[r2SCAN+rVV10 shifted to the HSE06 gap] Cs2RbYCl6 [Pmmn, orthorhombic]: photon energy hν at the 1 per micron onset of direct absorption = 6.61 eV, calculated energy difference ΔE (absorption onset minus band gap) = 0.26 eV, photon energy hν at the 10 per micron onset of direct absorption = 6.75 eV, α_dir(589 nm) = 0.00 per μm, theoretical maximum power conversion efficiency of a 0.5 μm thick solar cell from direct absorption = 0.0 %
[r2SCAN+U] ErCu(TeO3)2Br [P21/c]: enthalpy of formation = -1.78 eV atom⁻¹
[r2SCAN] LaNiBC [P4/nmm]: electric field gradient (EFG) Vzz at carbon nuclei = -2.25 ×10²¹ V/m², EFG asymmetry (C) = 0.00
[r2SCAN] Pd5HgP [P4/mmm, tetragonal]: real part of the dielectric function at 633 nm = -4.3, dielectric loss factor ε″ at 633 nm wavelength = 22
[r2SCAN] BaSrPdSi3 [Fmmm, orthorhombic]: dNN(Si–Si) = 2.35 Å, nearest-neighbour Pd–Si distance = 2.45 Å, nearest-neighbour Sr–Si distance = 3.38 Å, nearest-neighbour Ba–Pd distance = 3.41 Å
[r2SCAN+rVV10] BaSc2Bi2 [I4/mmm]: occupation n_5p per Ba atom = 6.0, centroid of the occupied Ba 5p PDOS (EF = 0) = -14.50 eV, occupation n_3d per Sc atom = 1.9, centroid of the occupied Sc 3d PDOS (EF = 0) = -1.52 eV, occupation n_6s per Bi atom = 1.7, centroid of the occupied Bi 6s PDOS (EF = 0) = -11.07 eV
[r2SCAN] Y2PdCu [P21/m, monoclinic]: bare conduction-electron plasma energy Ep = 3.86 eV, minimum unscreened plasma energy over polarizations = 3.02 eV, lowest plasmon energy ħω_pl = 12.16 eV, −ε′/ε″ (633 nm) = 0.46, solar absorptance at zero transmittance = 39 %, T_lum (film thickness 10 nm) = 38 %
[r2SCAN] Zr2TiPd3 [Cmmm]: electronic density of states at the Fermi level N(EF) = 0.70 per eV per atom
[r2SCAN] Mg2AgZn3 [R-3m, rhombohedral]: electric field gradient (EFG) Vzz at magnesium nuclei = 0.22 ×10²¹ V/m², EFG asymmetry (Mg) = 0.00, abs(CQ) for Mg = 1.04 MHz, highest nuclear quadrupole resonance frequency of magnesium = 0.312 MHz, electric field gradient (EFG) Vzz at silver nuclei = -3.81 ×10²¹ V/m², EFG asymmetry (Ag) = 0.00
[HSE06] Cs4Mg3F10 [Cmce]: calculated bandgap = 8.54 eV
[r2SCAN] Zr2NiAl [P-1, triclinic]: Im ε_inter at ħω = 0.5 eV = 92, Im ε_inter at ħω = 0.75 eV = 63, Im ε_inter at ħω = 1 eV = 45, Im ε_inter at ħω = 1.25 eV = 33, Im ε_inter at ħω = 1.5 eV = 27, Im ε_inter at ħω = 2 eV = 20
[r2SCAN+rVV10] SrPtCl6 [R-3m, rhombohedral]: enthalpy of formation = -1.48 eV atom⁻¹
[r2SCAN+rVV10 shifted to the HSE06 gap] Tl2PdBr2Cl2 [Cmmm, orthorhombic]: calculated energy difference ΔE (absorption onset minus band gap) = 1.66 eV, photon energy hν at the 10 per micron onset of direct absorption = 3.89 eV, α_dir(589 nm) = 0.00 per μm, theoretical maximum power conversion efficiency of a 0.5 μm thick solar cell from direct absorption = 3.3 %
[r2SCAN+rVV10] Y2BiAs [P63/mmc, hexagonal]: Im ε_inter at ħω = 3 eV = 15, Im ε_inter at ħω = 5 eV = 8.7
[r2SCAN+rVV10] C9H12N6OS [P-1, triclinic]: occupation n_2p per C atom = 2.5, C 2p-band center vs. VBM (occupied states) = -6.06 eV, occupation n_1s per H atom = 0.6, H 1s-band center vs. VBM (occupied states) = -6.81 eV, occupation n_2p per O atom = 4.7, O 2p-band center vs. VBM (occupied states) = -3.51 eV
[r2SCAN+rVV10] C9H13N5O5 [P21, monoclinic]: effective electron mass in the b direction = 20 m₀, effective mass of electrons at an angle of 12° to the normal of the ab plane = 24 m₀
[r2SCAN] Mg3In2Ga [Cmmm]: σ_abs/V for a small spherical nanoparticle in water at λ = 400–700 nm = 6.6 μm²/μm³, σ_abs/V for a small spherical nanoparticle in water at λ = 700–1350 nm = 2.8 μm²/μm³
[r2SCAN] LaPdAuIn2 [P4/nmm]: occupation n_5d per Au atom = 9.5, centroid of the occupied Au 5d PDOS (EF = 0) = -5.00 eV, occupation n_5s per In atom = 1.2, centroid of the occupied In 5s PDOS (EF = 0) = -5.79 eV, occupation n_5p per In atom = 2.2, centroid of the occupied In 5p PDOS (EF = 0) = -2.66 eV
[r2SCAN] ScPt3In2 [Cmmm]: Fermi-level density of states g(EF) in the presence of SOC = 0.28 per eV per atom
[r2SCAN] Pu2AsS [R-3m, rhombohedral]: Im ε_inter at ħω = 0.5 eV = 18, Im ε_inter at ħω = 0.75 eV = 17, Im ε_inter at ħω = 1 eV = 18, Im ε_inter at ħω = 1.25 eV = 32, Im ε_inter at ħω = 1.5 eV = 16, Im ε_inter at ħω = 2 eV = 8.0
[r2SCAN+rVV10] Sr2InSbS5 [Cmc21]: electron effective mass along the a axis = 0.21 m₀, effective mass of electrons along the crystallographic c axis = 1.2 m₀, effective electron mass in the b direction = 2.0 m₀
[r2SCAN] GaNpO [Pmmn]: magnetisation μ0M = 0.95 T, P(EF) = 33 %
[r2SCAN+rVV10] Na3Y3ThTe8 [R-3m]: calculated bandgap = 1.52 eV
[r2SCAN] Fe5Ge2 [P63cm]: nearest-neighbour Fe–Ge distance = 2.43 Å, dNN(Fe–Fe) = 2.47 Å